HSE06, as a correction to r2SCAN+rVV10 gives the (1 0 0) surface plane of tetragonal GaAlP<sub>2</sub> [P-4m2] a HSE06-calculated ionization energy (IE) of 5.96 eV and an EA (HSE06, most stable surface) of 3.73 eV.
the study of adsorption in HSE06+D4 (starting from r2SCAN's structures) gives the (1 0 0) surface plane of orthorhombic Sr<sub>2</sub>Sn [Pnma] (slab: large) a HSE06-D4 adsorption energy of CO of -0.56 eV.
r2SCAN+rVV10 predicts that rhombohedral SrNi<sub>7</sub>C<sub>32</sub>O<sub>32</sub> [R3] has a calculated density of 1.95 g/cc, an E<sub>compound</sub> − E<sub>competing</sub> phases of 496 meV atom⁻¹ and an E<sub>coh</sub> per atom of 5.81 eV atom⁻¹.
r2SCAN+rVV10 predicts that orthorhombic Li<sub>3</sub>MgPd<sub>2</sub> [Pmm2] has an elongation of the equilibrium morphology of 1.05, a Wulff shape flatness of 1.387, a largest {hkl} Wulff area fraction of 32 %, a Wulff-shape surface energy Σγ_hkl A<sub>hkl</sub>/ΣA_hkl of 0.92 J/m2, an E<sub>f</sub> of a 5 nm nanoparticle of -0.245 eV atom⁻¹ and a sphericity of the Wulff shape of 0.92.
r2SCAN gives orthorhombic Sr<sub>2</sub>BiVO<sub>6</sub> [Cmc2<sub>1</sub>] a calculated bandgap of 3.35 eV.
r2SCAN predicts that orthorhombic Nd<sub>4</sub>PTe<sub>3</sub> [Cmmm] has a B<sub>0</sub> of 64 GPa.
r2SCAN gives the (1 1 0) surface plane of α-Ta<sub>3</sub>Ge a work function φ of 3.88 eV.
LDA gives cubic Y<sub>4</sub>Si<sub>3</sub> [I-43d] an atomic volume of 22.7 Å3/atom.
r2SCAN predicts that Co3Ni13 [Amm2] has a largest atomic magnetic moment of 2.04 μB, a magnetization of 1.04 T, an abs(P(E<sub>F</sub>)) of 79 % and a lowest energy among non-FM spin configurations, referenced to FM of 59 meV per magnetic atom.
r2SCAN+rVV10 predicts that monoclinic Ag<sub>16</sub>CuZn<sub>7</sub>Sn<sub>8</sub>Te<sub>8</sub>S<sub>24</sub> [Cm] has a B<sub>0</sub> of 59 GPa.
r2SCAN+U gives monoclinic Li<sub>2</sub>Ni<sub>3</sub>SnO<sub>8</sub> [C2/m] a B<sub>0</sub> of 120 GPa.
RPBE gives the (11-20) surface plane of trigonal HgCdS<sub>2</sub> [P3m1] (remark: relaxed again to a volume 9% larger than its try's) a ΔE_H (RPBE) of 0.79 eV.
r2SCAN+rVV10 predicts that tetragonal Ta<sub>4</sub>N<sub>5</sub> [I4/m] has a modulus of rigidity of 187 GPa and a Young's modulus of 468 GPa.
r2SCAN predicts that cubic FeTeSe [P2<sub>1</sub>3] has a net magnetic moment μ of 0.00 μB per atom.
r2SCAN predicts that the (0 0 1) surface plane of orthorhombic Nd<sub>2</sub>MnN<sub>3</sub> [Immm] has a specific surface energy of 1.30 J/m2.
r2SCAN predicts that the (5 0 3) surface plane of quadruple perovskite CaCu<sub>3</sub>Mn<sub>4</sub>O<sub>12</sub> (remark: may be polar) has a specific surface energy of 1.57 J/m2.